DFT results

compound	symmetry	system	theory	remark	result
polar Pca2₁ ZrO₂ containing Lu on 6.25% of cation sites together with compensating O-site vacancies on 1.56% of O sites	-	(111) film, -2% biaxial strain, one Zr₃₀Lu₂O₆₃ SQS, lowest-barrier unconstrained switching path found, 32 f.u.	PBEsol	not checked against measurements; its saddle is one of uniform reversal	switching barrier 19.8 meV per formula unit
cyclic CH₂CH₂CHCHCH adsorbed on the Rh(100) surface	-	-	rev-vdW-DF2	-	net Bader charge on the adsorbate -0.04 e; work function change on adsorption (one adsorbate per 1.16 nm²) -0.86 eV; highest harmonic wavenumber of the adsorbate 3061 cm-1
amorphous oxide with a metal composition of In:Ga:Zn = 10:1:1	-	O atom (bonded to 4 In; 3.38 Å from the defect) at interstitial H (charge +1; as a hydroxyl; nearest metals In at 2.4 Å, In at 2.6 Å, In at 2.7 Å, In at 2.8 Å and In at 3.1 Å)	HSE06 on r2SCAN geometries	such values missed their lab check; a learned potential made the glass	quadrupole coupling C_Q of ¹⁷O -1.88 MHz
reaction MoH(NH3)Cp2* → Mo(NH3)Cp2* + H* on Mo/N-terminated β-Mo2N(001)	-	-	harmonic transition-state theory on RPBE//rev-vdW-DF2	an adsorbate's ring lies on the surface, and has nearly left its metal	log10 of the forward rate constant in s⁻¹ (200 °C) 10.9; log10 of the forward rate constant in s⁻¹ (300 °C) 11.4; log10 of the forward rate constant in s⁻¹ (400 °C) 11.7; log10 of the backward rate constant in s⁻¹ (300 °C, per site at unit coverages) 10.6
4H-SiC	P6₃mc	complex formed by arsenic at the silicon position and scandium at the silicon position, 4H polytype, charge 0, on the Si site with 4 C at 1.89 to 1.90 Å and the Si site with 4 C at 1.88 to 1.89 Å, atom: Sc with 4 C at 2.10 to 2.17 Å, part of the defect	r2SCAN ΔSCF	such values missed their lab check, which had only other elements	core-level Sc 2p binding-energy shift (relative to Sc on Si's site at charge -1) 0.42 eV; initial-state part of the Sc 2p shift (relative to Sc on Si's site at charge -1) 0.41 eV; final-state (screening) part of the Sc 2p shift (relative to Sc on Si's site at charge -1) 0.01 eV
GaP	-	complex formed by nitrogen at the phosphorus position and a vacant gallium site, charge -1, spin 1, about C3v symmetry, nucleus: Ga with 4 P at 2.36 to 2.37 Å, 4.6 Å from the atom with the most spin, mean of 6 alike	HSE06	the isotropic part lacks core polarization	isotropic ⁶⁹Ga hyperfine coupling a -4.25 MHz; axial ⁶⁹Ga hyperfine coupling b (A∥ = a + 2b) -0.12 MHz
Ni(111) carrying one adatom	-	reaction NiCl2* + pyridine(g) → NiCl2(py)* (py = pyridine) at the added Ni atom (originally bonded to 3 Ni), surface unit cell of 1.30 nm²	r2SCAN+rVV10	not checked against measurements; a state may be metastable	reaction energy of the ligand's uptake -2.21 eV
the gas-phase protolysis TaCp(CO)4 + HBr → TaBr(CO)4 + CpH	-	-	transition-state theory with Eckart tunneling on PW6B95-D3(BJ)//ωB97X-D3(BJ)	the same calculation in ωB97M-V missed its lab check on rates	log10 of the rate constant in cm³ molecule⁻¹ s⁻¹ (100 °C, high-pressure limit) -33.1; log10 of the rate constant in cm³ molecule⁻¹ s⁻¹ (200 °C, high-pressure limit) -29.0; log10 of the rate constant in cm³ molecule⁻¹ s⁻¹ (300 °C, high-pressure limit) -26.3; log10 of the rate constant in cm³ molecule⁻¹ s⁻¹ (400 °C, high-pressure limit) -24.4
Nb3Al	Pm-3n	free-standing 0.64 nm thick (110) film, 7 atomic layers, both faces Nb-terminated and cut 0.92 Å above the next Al layer, 300 K, current along [001]	RPBE on rescaled r2SCAN geometries	not checked against measurements	ballistic conductance per width 3.98 G₀/nm; ballistic conductance per cross-sectional area 0.476 ×10¹⁵ S/m²; ratio to the bulk's ballistic conductance per area 0.495; ratio to the bulk's conductivity (at the same constant relaxation time) 0.505
ordered Hf₀.₅Zr₀.₅O₂	Pc	manganese at the hafnium position, polar orthorhombic phase, Hf and Zr in alternate (001) planes, charge -1, spin 2, about C1 symmetry, nucleus: Mn with 6 O at 1.93 to 2.44 Å, part of the defect and with the most spin	r2SCAN on HSE06 geometries	transition-metal guests' couplings missed their lab check; the orbital term is left out, and may be large	isotropic ⁵⁵Mn hyperfine coupling a -85.2 MHz; axial ⁵⁵Mn hyperfine coupling b (A∥ = a + 2b) 28.5 MHz
amorphous In-Ga-Zn oxide (In:Ga:Zn = 2:1:2)	-	O atom (bonded to 2 In and 1 Zn; 2.66 Å from the defect) at interstitial H (charge -1; as H on metal; nearest metals Ga at 1.6 Å, Ga at 1.9 Å, Zn at 3.1 Å, In at 3.1 Å and Ga at 3.4 Å)	r²SCAN	not checked against measurements; a learned potential made the glass; usually not the lowest form at this charge; includes a lasting rearrangement of the glass; without the cell's charged background, about 0.2 eV higher per unit of positive charge; with the core hole its sign may differ	initial-state O 1s binding-energy shift (relative to its element's mean in the defect-free film) -0.14 eV; initial-state O 1s binding-energy shift (relative to the same atom without the defect) 0.75 eV
amorphous In-Ga-Zn oxide (In:Ga:Zn = 1:1:4)	-	O atom (bonded to 1 Ga and 3 Zn; 2.86 Å from the defect) at interstitial H (charge -1; as a hydroxyl; nearest metals Zn at 2.3 Å, Zn at 2.5 Å, Zn at 2.5 Å, Zn at 2.6 Å and Zn at 2.9 Å)	LAK on r2SCAN geometries	such values missed their lab check; a learned potential made the glass; metals trap two of the electrons, and in HSE06 such forms are almost never as stable as charge +1; includes a lasting rearrangement of the glass	quadrupole coupling C_Q of ¹⁷O -2.70 MHz
non-crystalline In-Zn oxide of metal composition In:Zn = 1:2	-	O atom (bonded to 2 In and 2 Zn; 2.80 Å from the defect) at an O vacancy holding two H (charge +2; as one H on metal and a hydroxyl; the missing O was bonded to 2 In and 1 Zn; nearest metals Zn at 1.9 Å, In at 2.0 Å, In at 2.0 Å, In at 3.2 Å and Zn at 3.9 Å)	HSE06 on r2SCAN geometries	such values missed their lab check; a learned potential made the glass	quadrupole coupling C_Q of ¹⁷O 2.99 MHz
bare Cu(111) slab	-	Al atom (bonded to 4 Cl) of intact adsorbed Al2Cl6, at a coverage of 1.14/nm²	r2SCAN ΔSCF on r2SCAN+rVV10 geometries	its lab check passed, but had no case like this; partly dissociated, with a bond stretched by over 18%; its calibration, in a metal, may not carry over; at best metastable, as a reacted form is lower	core-level Al 2p3/2 binding energy (from the Fermi level, calibrated to one measured line) 75.40 eV
zinc-blende CdTe	F-43m	vacancy of Cd, net spin 1 μB at charge -1 and 0 μB at charge -2	DD-r2SCAN	one charge is never the lowest (negative U); from an extrapolated curve; such barriers missed their lab check, and real ones can be far lower	Marcus capture barrier (electron capture at charge -1) 1.00 eV; classical capture barrier from the configuration-coordinate curves (hole capture at charge -2) 0.18 eV; Marcus capture barrier (hole capture at charge -2) 0.09 eV
TiSi₂	Cmcm	La dissolved, rich limits from the elemental reference phases or the onset of spontaneous vacancy formation, neglecting secondary compound phases	r²SCAN	this method missed its lab check	equilibrium activation energy of diffusion by Si vacancies, from its most stable site (Ti-rich) -0.19 eV; equilibrium activation energy of diffusion by Si vacancies, from its most stable site (Si-rich) 2.63 eV
hydroxylated (0001) surface of α-Al₂O₃ at a bridging OH coverage of 15.3 nm⁻²	-	band of the rock of CH3 bonded to O (4 modes per cell) at the reacting site after the step O-H* + SiPh(OMe)3 → O-SiPh(OMe)2* + MeOH, 1.4 nm² supercell	PBEsol	not checked against measurements; the product may have lower forms	infrared intensity (per cell, field normal to the surface) 10 km/mol
beta-Ga₂O₃	C2/m	complex formed by calcium at the gallium position and the hydrogen interstitial, Ga site, CN = 6 (O), d_avg = 2.00 Å, M = 1 μB (q = +1), 0 μB (q = 0)	HISS	such values missed their lab check	vertical emission energy if radiative (electron capture at charge +1) 2.77 eV
ZnTe	-	indium at the zinc position, charge +1, defect conc. 1E20 cm-3, w/o free-carrier scattering	HSE06 (partly with r2SCAN force constants) + T-matrix and Boltzmann transport	the same calculation in r2SCAN missed its lab check on dopants that give free carriers; the defect's scattering is probably a little low; the change in the bonds probably reaches beyond the atoms calculated	lattice thermal conductivity at 300 K (free paths limited by boundaries to 20 nm) 2.74 W/(m K); lattice thermal conductivity at 300 K (free paths limited by boundaries to 100 nm) 5.76 W/(m K); lattice thermal conductivity at 300 K (free paths limited by boundaries to 1000 nm) 11.3 W/(m K)
AlN	-	complex formed by oxygen at the nitrogen position and scandium at the aluminum position, charge 0, spin 1/2, about C1 symmetry, nucleus: Al with 3 N at 1.89 to 1.92 Å and 1 O at 1.96 Å, 2.94 Å from the atom with the most spin	HSE06	-	quadrupole coupling eQVzz/h of ²⁷Al 9.25 MHz; field-gradient asymmetry η 0.21; net spin on the atom (in its Voronoi cell) 0.190 electrons; net s spin on the atom (in its PAW sphere) 0.012 electrons; net p spin on the atom (in its PAW sphere) 0.030 electrons; net d spin on the atom (in its PAW sphere) 0.016 electrons
β-ZrF₄ (100) facet	-	ligand transfer F* + SiHCl(CH3)2 → H* + SiFCl(CH3)2, which hands H to a top Zr atom (originally bonded to 6 F), surface unit cell of 1.54 nm²	ωB97M-V//r2SCAN+rVV10	not checked against measurements	adsorption energy before reaction (negative if bound) -0.67 eV; reaction energy (from the separated reactants to the separated products) 0.95 eV; reaction energy (from the separated reactants to the adsorbed products, before desorption) -0.21 eV; desorption energy of the gaseous product 1.16 eV
α-In₂Se₃-type Ga₂Se₃ monolayer	-	in a form with both metals fourfold, on its own relaxed lattice	r2SCAN+rVV10	not checked against measurements	energy relative to the polar form 25.41 meV per 5-atom cell
reaction Co(tmeda)Cl2* → Co(CH3N(CH2)CH2CH2N(CH3)CH3)Cl2* + H* on Si-terminated CoSi2(111) precovered with 6.1 Co per nm²	-	1.49 nm² cell, tmeda: tetramethylethylenediamine	r2SCAN+rVV10//rev-vdW-DF2	the same calculation in rev-vdW-DF2 missed its lab check on clean surfaces' barriers; the barrier may be too high, as the path starts above the reactants' lowest state; may include the slab's own magnetism; the clean surface was searched harder than the layer; the clean surface's value is doubtful; it binds differently on the clean surface	energy of the transition state less that on the clean surface, both relative to the gas -0.33 eV
the aqueous cleavage of the Si-Si bond of Si(SiH3)3-SiH3 (a cluster model of silicon) by acid hydrolysis with H3O⁺	-	3 further explicit waters, etchant at 1 mol/L, an alternative to the lowest path found, direct path with no adduct	ωB97M-V/C-PCM//B3LYP-D4	this method missed its lab check; probably too high, as the hydronium must stay beside the bond	Gibbs energy barrier at 25 °C (largest rise from the reactants or any minimum reached first) 233.5 kJ/mol
bilayer MoSSe at the midpoint between AbA/BcB and AbA/CaC stacking (bottom layer S-Mo-Se, top layer Se-Mo-S, read upward)	-	under 1 GPa of vertical compressive stress, atomic planes lettered upward, capitals mark anions	LDA	not checked against measurements	energy (enthalpy) relative to AbA BcB stacking 24.96 meV per unit cell; interlayer spacing between the facing atomic planes 3.121 Å
shorted metal-ferroelectric-metal structure of Pca2_1 Hf₀.₅Zr₀.₅O₂(001) with Au(110) as top and bottom electrodes	-	8-cation-layer film, cation-ordered, strained fcc Au electrodes matching the film, abrupt single domain, cubic fluorite taken as zero polarization, at the interface ahead of the polarization vector	r2SCAN+rVV10	not checked against measurements; the electrode is strained by up to 6.0%; an electrode reconstructed	areal density of contacts from the film's Zr to the electrode's Au 11.4 per nm²; shortest length of contacts from the film's Zr to the electrode's Au 2.89 Å; mean length of contacts from the film's Zr to the electrode's Au 3.23 Å; areal density of contacts from the film's Hf to the electrode's Au 11.4 per nm²; shortest length of contacts from the film's Hf to the electrode's Au 2.92 Å; mean length of contacts from the film's Hf to the electrode's Au 3.24 Å
iridium interstitial in amorphous Ta₃N₅	-	lowest-energy site per supercell, averaged over supercells	DD-PBE0 on r2SCAN geometries	not checked against measurements; a learned potential made the glass	transition level above valence band (+3/+1) 1.25 eV
Mo₃Al	Pm3̄n	calcium at the molybdenum position	r²SCAN	not checked against measurements	solution energy (against bulk Ca and bulk Mo) 3.46 eV
SiGe (F-43m) with Cd replacing 3.12% of the Ge atoms (7.3×10²⁰ cm⁻³)	-	atomically ordered alloy, neutral dopants on a regular lattice, r2SCAN cell of the dopant-free crystal, SOC off	HSE06 on r2SCAN geometries	not checked against measurements; its carriers are neither clearly free nor bound	energy of the conduction valley at L relative to the band edge (undoped host) 0.427 eV; change on doping in the energy of the conduction valley at L relative to the band edge 0.016 eV
bare molybdenum (110) substrate	-	band of the C-O stretch of O bonded to C and two Mo (the higher in wavenumber of 2 such; one mode per cell) at the reacting site after the step W(CO)6 → W(CO)5* + CO*, 1.1 nm² supercell	rev-vdW-DF2	the product may have lower forms	mean length of the stretching bonds 1.277 Å
bare Ge(100) in the p(2×2) buckled-dimer reconstruction	-	surface Ge atom (bonded to 3 Ge, and to O of the adsorbate; 0.6 Å below the adsorbate-free surface's top heavy atom) beside intact adsorbed SiMe3(OMe), at a coverage of 0.78/nm²	PBEsol ΔSCF on r2SCAN+rVV10 geometries	its lab check passed, but had no case like this; a 3p hole stands in for the 3d one	core-level Ge 3d5/2 binding energy (from the vacuum level of the adsorbate-free surface, calibrated to one measured line) 34.28 eV; core-level Ge 3d5/2 binding-energy shift (relative to the substrate's own line) 0.46 eV
monoclinic (P21/c) Hf0.5Zr0.5O2 with Ba on 3.12% of the cation sites and Ta on 6.25% of the cation sites	-	stress-free, one quasi-random Zr15Hf14Ta2BaO64 cell	r2SCAN+rVV10	-	mean Bader charge of Ta 3.04 e; mean Bader charge of Hf 2.72 e; mean Bader charge of Zr 2.68 e; mean Bader charge of Ba 1.54 e; mean Bader charge of O -1.34 e